Relaxed structures from a DFT study of interstitial H in amorphous In-Ga-Zn oxide (In:Ga:Zn = 1:2:1)

They can include metastable forms and reference structures, such as a clean host or a free molecule. Learned potentials proposed many of the starting structures, and made any amorphous part.

A periodic cell (Ga36HIn18O99Zn18, charge +1), relaxed in r2SCAN:
172
Lattice="12.8828 0 0 0 12.8828 0 0 0 12.8828" pbc="T T T"
O 11.277 0.112 0.031
O 3.667 5.636 0.311
O 3.337 2.651 0.601
Ga 1.154 9.231 0.597
O 12.729 5.222 0.826
O 9.409 6.817 0.872
Ga 4.613 7.189 0.913
Zn 4.828 1.363 0.984
In 1.72 6.318 1.008
O 6.416 6.652 1.187
In 10.976 8.163 1.222
O 10.301 10.152 1.171
In 8.248 10.512 1.201
O 8.766 1.953 1.317
Ga 9.325 3.755 1.313
Zn 12.211 1.015 1.537
Ga 6.23 4.759 1.495
Ga 2.285 11.985 1.47
O 2.384 10.172 1.559
O 6.857 12.01 1.575
O 0.256 8.06 1.719
Ga 5.238 11.161 1.67
O 3.999 12.534 1.919
O 3.197 7.494 2.036
O 7.906 4.591 2.164
O 0.986 0.082 2.271
Zn 3.277 3.732 2.386
Zn 8.161 6.887 2.368
O 5.234 9.519 2.449
O 5.927 1.736 2.516
Ga 12.518 4.401 2.524
O 10.634 3.89 2.6
O 1.731 4.897 2.641
Ga 7.707 1.345 2.727
O 4.959 4.717 2.848
O 8.04 9.02 2.805
O 12.831 2.574 2.856
Zn 3.351 9.139 2.982
O 11.111 0.415 3.214
O 11.071 8.014 3.339
Ga 1.358 1.56 3.461
Ga 12.839 8.528 3.513
O 3.027 2.232 3.598
Zn 12.563 11.934 3.81
Ga 6.417 9.002 3.858
O 0.535 10.219 3.921
O 8.091 12.827 3.92
Zn 4.695 1.317 3.979
In 10.718 2.321 4.055
O 8.481 2.526 4.12
O 12.357 5.409 4.08
O 8.823 6.406 4.06
O 10.718 10.799 4.079
Zn 8.27 4.448 4.236
Ga 5.174 5.682 4.408
O 5.373 7.528 4.412
In 9.59 9.118 4.423
Ga 9.816 12.306 4.418
In 1.528 5.694 4.569
Zn 10.722 6.164 4.659
O 1.117 7.707 4.693
O 0.766 0.581 4.883
O 3.358 9.581 4.88
O 5.979 10.566 4.866
O 6.674 5.116 5.361
O 3.554 5.765 5.406
O 7.698 8.762 5.432
O 3.885 12.72 5.35
O 5.674 1.963 5.614
Ga 4.351 10.959 5.638
O 10.018 0.791 5.697
In 7.801 1.107 5.762
O 1.452 3.973 5.772
In 1.344 9.568 5.784
O 11.401 2.947 5.925
O 10.248 7.739 5.976
Ga 2.092 0.264 6.088
O 9.42 4.956 6.071
In 8.169 6.724 6.091
In 3.982 7.795 6.101
O 8.986 11.219 6.096
Ga 7.264 10.61 6.186
Zn 6.459 3.592 6.605
O 1.532 11.51 6.641
Ga 0.05 3.511 6.817
O 6.486 12.491 6.758
Ga 4.904 0.831 6.895
In 3.145 3.637 6.872
Ga 11.296 1.213 7.048
O 12.503 9.467 7.004
O 3.067 1.496 7.12
O 7.885 2.517 7.306
O 2.515 8.655 7.322
Ga 10.11 3.937 7.413
Ga 11.009 8.51 7.428
O 0.244 1.723 7.457
O 5.376 7.283 7.545
O 4.424 10.72 7.479
O 4.931 4.051 7.638
O 11.302 12.325 7.684
O 11.93 4.731 7.79
Ga 9.673 11.427 7.809
O 7.109 10.031 7.93
In 0.039 11.171 8.132
O 8.021 7.122 8.176
O 10.374 2.259 8.263
Ga 6.625 8.35 8.381
O 10.148 9.781 8.505
Ga 3.067 9.989 8.544
O 1.898 3.846 8.595
Zn 5.258 5.614 8.643
O 5.281 0.846 8.777
In 6.094 11.702 8.8
O 11.148 7.371 8.897
O 8.579 12.438 8.943
O 9.411 4.507 9.114
In 8.557 1.688 9.16
Ga 12.117 5.864 9.211
O 1.815 11.239 9.198
In 1.171 1.857 9.303
Ga 8.339 5.911 9.539
H 3.545 12.024 9.499
O 0.964 6.454 9.665
Ga 2.275 5.111 9.867
O 3.84 6.065 9.94
O 4.191 11.451 9.943
O 6.674 5.247 9.978
O 5.858 8.543 10.041
O 2.931 8.831 10.046
O 0.072 9.468 10.14
O 12.867 0.085 10.238
Ga 4.568 1.57 10.32
O 12.47 2.775 10.381
In 10.916 8.856 10.402
O 2.725 1.309 10.529
Zn 10.423 3.537 10.513
Ga 1.259 8.11 10.474
Ga 4.277 7.702 10.601
O 7.308 2.21 10.684
O 4.597 3.388 10.653
O 6.825 11.137 10.678
Zn 8.768 11.443 10.674
O 11.567 5.231 10.864
O 10.082 1.655 11.007
Ga 6.43 3.74 11.003
O 8.863 6.748 11.079
O 10.495 10.73 11.112
In 0.92 11.335 11.079
Ga 11.883 1.179 11.356
O 2.043 4.326 11.521
Ga 6.095 9.621 11.639
Zn 3.931 11.979 11.776
O 5.117 0.732 11.972
In 0.037 3.997 12.052
Ga 10.302 6.065 12.108
O 11.323 7.684 12.097
Ga 3.846 4.037 12.282
O 1.611 7.879 12.296
O 4.851 8.155 12.27
Zn 6.666 12.464 12.313
Zn 2.052 1.535 12.396
O 9.911 4.259 12.538
O 8.574 12.144 12.508
O 2.189 12.37 12.51
Zn 9.307 1.01 12.648
Zn 7.766 7.313 12.605
O 7.606 9.199 12.588
O 5.126 10.838 12.71
O 0.177 1.986 12.796
O 5.849 3.97 12.79
O 0.025 10.545 12.815
Ga 11.106 11.174 12.782

A periodic cell (Ga36HIn18O99Zn18, charge +1), relaxed in HSE06:
172
Lattice="12.8828 0 0 0 12.8828 0 0 0 12.8828" pbc="T T T"
O 11.269 0.113 0.047
O 3.652 5.616 0.318
O 3.337 2.642 0.6
Ga 1.138 9.235 0.589
O 12.764 5.21 0.845
O 9.406 6.834 0.871
Ga 4.607 7.163 0.892
Zn 4.819 1.348 0.98
In 1.726 6.32 1.026
O 6.408 6.646 1.188
In 10.965 8.176 1.208
O 10.288 10.154 1.163
In 8.242 10.496 1.186
O 8.781 1.967 1.331
Ga 9.345 3.761 1.328
Ga 2.275 11.976 1.447
Zn 12.214 1.017 1.547
Ga 6.238 4.758 1.489
O 2.356 10.168 1.565
Ga 5.231 11.148 1.647
O 6.852 11.969 1.552
O 0.235 8.072 1.707
O 3.991 12.517 1.877
O 3.207 7.493 2.019
O 7.915 4.596 2.157
O 0.995 0.082 2.263
Zn 3.288 3.739 2.395
Zn 8.173 6.881 2.374
O 5.94 1.722 2.502
Ga 12.537 4.397 2.541
O 5.232 9.538 2.47
O 10.653 3.88 2.614
Ga 7.721 1.391 2.749
O 1.747 4.909 2.661
O 8.038 9.017 2.804
O 12.851 2.574 2.86
O 4.98 4.717 2.85
Zn 3.357 9.137 2.969
O 11.121 0.423 3.239
O 11.065 8.023 3.318
Ga 1.37 1.552 3.449
Ga 12.828 8.534 3.499
O 3.036 2.222 3.587
Zn 12.568 11.94 3.819
Ga 6.428 9.014 3.859
O 0.512 10.215 3.937
O 8.095 12.857 3.922
Zn 4.714 1.329 3.976
In 10.718 2.325 4.066
O 8.493 2.542 4.135
O 12.374 5.406 4.09
O 8.84 6.405 4.069
O 10.685 10.803 4.094
Zn 8.269 4.459 4.244
Ga 5.187 5.697 4.402
O 5.419 7.537 4.425
In 9.598 9.107 4.403
Ga 9.811 12.321 4.425
In 1.541 5.708 4.575
Zn 10.741 6.167 4.671
O 1.097 7.708 4.673
O 0.8 0.578 4.879
O 3.371 9.565 4.88
O 6 10.547 4.898
O 3.915 12.692 5.329
O 6.681 5.125 5.361
O 3.559 5.819 5.361
O 7.743 8.771 5.439
O 5.695 1.938 5.605
Ga 4.366 10.938 5.644
O 10.021 0.81 5.696
In 7.807 1.085 5.778
O 1.468 4.026 5.82
In 1.356 9.544 5.765
O 11.415 2.958 5.919
Ga 2.149 0.233 6.04
O 10.275 7.754 5.973
O 9.429 4.968 6.094
In 8.198 6.734 6.09
In 3.996 7.794 6.092
O 8.973 11.279 6.124
Ga 7.289 10.594 6.205
Zn 6.448 3.581 6.584
O 1.574 11.492 6.605
Ga 0.048 3.531 6.818
O 6.474 12.481 6.783
Ga 4.929 0.821 6.894
In 3.12 3.584 6.918
Ga 11.292 1.248 7.047
O 12.528 9.479 7.002
O 3.092 1.47 7.081
O 7.835 2.472 7.321
O 2.516 8.64 7.298
Ga 10.131 3.975 7.441
Ga 11.032 8.529 7.423
O 0.233 1.761 7.48
O 4.409 10.699 7.484
O 4.908 4.069 7.587
O 5.356 7.295 7.556
O 11.327 12.354 7.668
O 11.937 4.746 7.804
Ga 9.699 11.456 7.816
O 7.094 10.023 7.939
In 0.065 11.211 8.052
O 10.351 2.281 8.25
O 8.006 7.109 8.168
Ga 6.62 8.341 8.379
O 10.178 9.804 8.491
Ga 3.039 9.967 8.528
O 1.9 3.827 8.627
Zn 5.235 5.607 8.626
O 5.255 0.826 8.786
In 6.042 11.676 8.796
O 11.172 7.399 8.897
O 8.623 12.457 8.956
O 9.422 4.527 9.129
In 8.551 1.689 9.156
Ga 12.113 5.879 9.228
O 1.783 11.22 9.18
In 1.12 1.874 9.334
Ga 8.312 5.901 9.537
H 3.497 11.995 9.492
O 0.965 6.446 9.681
Ga 2.269 5.104 9.883
O 6.657 5.215 9.943
O 3.833 6.053 9.943
O 4.151 11.438 9.938
O 5.862 8.53 10.04
O 2.932 8.808 10.028
O 0.096 9.452 10.179
O 12.857 0.11 10.265
Ga 4.533 1.55 10.318
O 12.449 2.796 10.41
In 10.954 8.884 10.391
O 2.693 1.316 10.521
Zn 10.405 3.552 10.548
Ga 1.273 8.095 10.492
Ga 4.282 7.692 10.584
O 7.345 2.235 10.689
O 4.591 3.361 10.663
O 6.806 11.134 10.659
Zn 8.761 11.454 10.668
O 11.57 5.251 10.878
O 10.083 1.667 11.025
Ga 6.417 3.729 10.995
O 8.816 6.699 11.095
O 10.486 10.725 11.119
In 0.887 11.338 11.057
Ga 11.869 1.193 11.385
O 2.035 4.314 11.528
Ga 6.091 9.613 11.625
Zn 3.922 11.966 11.772
O 5.106 0.716 11.959
In 0.032 4.009 12.066
Ga 10.282 6.078 12.102
O 11.28 7.703 12.086
Ga 3.84 4.023 12.286
O 1.612 7.873 12.312
O 4.859 8.125 12.254
Zn 6.652 12.435 12.303
Zn 2.038 1.529 12.395
O 8.563 12.146 12.498
O 2.171 12.35 12.488
O 9.944 4.274 12.565
Zn 7.749 7.313 12.612
O 7.595 9.199 12.579
Zn 9.291 1.01 12.655
O 5.107 10.808 12.693
O 0.168 1.998 12.801
O 5.846 3.988 12.78
O 0.015 10.55 12.804
Ga 11.098 11.18 12.781
